Simulation summary

formula & system & method & remark & result \\
\hline
As dangling bond (backed by one Al, one Ga and one In) with added NH2 near the interface of Al2O3 on As-terminated In0.5Ga0.5As(001) & 1.1 Å below the upper Al2O3/As-terminated In0.5Ga0.5As(001) interface (interface 1), in the In0.5Ga0.5As & HSE06 & one site in one model; the site was built around H, so may be tight; a lower structure may be missing; the passivant also bonds to other atoms; not checked against measurements & binding energy (positive if bound) relative to a free NH2 radical (charge 0 before and after) 2.81 eV; binding energy (positive if bound) relative to a free NH2 radical (Fermi level at the VBM of In0.5Ga0.5As) 2.26 eV; binding energy (positive if bound) relative to a free NH2 radical (Fermi level at mid-gap of In0.5Ga0.5As) 2.52 eV; binding energy (positive if bound) relative to a free NH2 radical (Fermi level at the CBM of In0.5Ga0.5As) 2.78 eV \\
Ga dangling bond (backed by two As and one O) with added NH2 near the interface of Al2O3 on Ga-terminated GaAs(001) & d = 0.7 Å into GaAs, measured from interface 1 (Al2O3 on the upper, cation-terminated (001) face of GaAs) & r²SCAN & one site in one model; the site was built around H, so may be tight; a lower structure may be missing; the passivant also bonds to other atoms; not checked against measurements & binding energy (positive if bound) relative to a free NH2 radical (charge 0 before and after) 3.86 eV; binding energy (positive if bound) relative to a free NH2 radical (Fermi level at the VBM of GaAs) 3.08 eV; binding energy (positive if bound) relative to a free NH2 radical (Fermi level at mid-gap of GaAs) 3.51 eV; binding energy (positive if bound) relative to a free NH2 radical (Fermi level at the CBM of GaAs) 3.86 eV \\